{"compound": "S diffusion along the Σ5 (310)[001] symmetric tilt grain boundary in fcc Ir", "method": "DFT (PBEsol)", "remark": "the same calculation in r2SCAN missed its lab check", "Q = E_f + E_m along [001] (E_f = 0 if no defect must form) [eV]": 1.49, "Q = E_f + E_m along [1-30] (E_f = 0 if no defect must form) [eV]": 1.43, "minimum activation energy over directions, referenced to bulk diffusion [eV]": -1.59, "difference between grain-boundary and bulk activation energies plus segregation energy (lowest-barrier direction) [eV]": -3.63}
{"compound": "B diffusion along the Σ5 (210)[001] symmetric tilt grain boundary in fcc Rh", "method": "DFT (PBEsol)", "remark": "the same calculation in r2SCAN missed its lab check", "Q = E_f + E_m along [001] (E_f = 0 if no defect must form) [eV]": 1.46, "Q = E_f + E_m along [1-20] (E_f = 0 if no defect must form) [eV]": 1.96, "minimum activation energy over directions, referenced to bulk diffusion [eV]": -0.84, "difference between grain-boundary and bulk activation energies plus segregation energy (lowest-barrier direction) [eV]": -2.12}
{"compound": "C diffusion along the Σ17 (410)[001] symmetric tilt grain boundary in fcc Cu", "method": "DFT (PBEsol)", "remark": "the same calculation in r2SCAN missed its lab check", "Q = E_f + E_m along [001] (E_f = 0 if no defect must form) [eV]": 0.71, "Q = E_f + E_m along [1-40] (E_f = 0 if no defect must form) [eV]": 1.49, "minimum activation energy over directions, referenced to bulk diffusion [eV]": -0.48, "difference between grain-boundary and bulk activation energies plus segregation energy (lowest-barrier direction) [eV]": -1.46}